First-principles data

Ta3OsSi3 (Cmcm)
functional: r²SCAN
K_0: 236 GPa

BaTb2S4 (Pnma)
functional: HSE
remark: 4f levels left out
calculated E_g^dir: 2.62 eV
calculated electronic band gap E_g with SOC included: 2.60 eV

Sr5Pt2CuAgSb4Cl2 (R3m)
functional: r2SCAN+rVV10
magnetic moment: 0.00 μ_B/atom

LiBaLaMoO6 (R3)
functional: r²SCAN
ΔH_f: -2.86 eV per atom

Ti25Pd27Sn26 (R3)
functional: r²SCAN
shear elastic modulus: 48 GPa
elastic modulus (E): 128 GPa

Pt2TiO6 (P42/mnm)
functional: r²SCAN
calculated electronic band gap: 0.78 eV

tetragonal LaVO4 (I4_1/amd), point defect H_{i}
functional: derived from the study of a defect (r2SCAN, against HSE06's band edges), and from the study of self-trapping (r2SCAN, with the carrier's self-interaction removed)
energy change on substituting a proton for a hole: -1.77 eV

ZnHfTa2O8 (P-421m), (110) surface
functional: r²SCAN
electron affinity χ from a semilocal functional: 4.09 eV
ionization potential (semilocal DFT): 7.61 eV

Mg2FeRu3Os2Si8 (P-1)
functional: HSE
calculated electronic band gap E_g with SOC included: 0.39 eV

Tl2Ba2O3 (R-3m)
functional: r2SCAN+rVV10
volume: 21.9 Å³ per atom

BaThSbS (P4/nmm)
functional: r2SCAN+rVV10
K_0: 65 GPa

Co2VF6 (P42/mnm)
functional: r2SCAN+U
volume: 11.9 Å³ per atom

Gd3MgAlSi3O10N2 (I41/a)
functional: r²SCAN
K_0: 176 GPa

GeWO4 (Cmmm)
functional: HSE
maximum local magnetic moment: 0.65 Bohr magnetons
μ_0M: 0.00 T

CsHfTe2(11-23) (R-3m)
functional: r2SCAN+rVV10
surface formation energy: 0.34 J m-2

SeO2 (Ama2)
functional: r2SCAN+rVV10
K_0: 32 GPa

CoTi3V4S14 (P3)
functional: r²SCAN
magnetic moment: 0.14 μ_B/atom

Na3W10Si16 (I4/mmm)
functional: r2SCAN+rVV10
remark: the magnetic order is undecided
magnetic moment: 0.04 μ_B/atom

ZnMo2O4 (P2)
functional: r2SCAN+U
K_0: 124 GPa

Sc4TeS5 (C2)
functional: r2SCANh
magnetic moment: 0.00 μ_B/atom

CaY2Zr2C3 (P63/mmc)
functional: r²SCAN
magnetic moment: 0.00 μ_B/atom

NaSr2Ta5O10 (P2_1/m)
functional: r²SCAN
ρ_calc: 9.05 g/cm^3
energy of cohesion: 6.80 eV per atom

Be5O4Te (C222_1)
functional: r²SCAN
volume: 10.7 Å³ per atom

ZrRe3N6 (P6_3/mcm), point defect v_{N}⁰
functional: r²SCAN
total magnetic moment change ΔM upon vacancy formation: 0.00 Bohr magnetons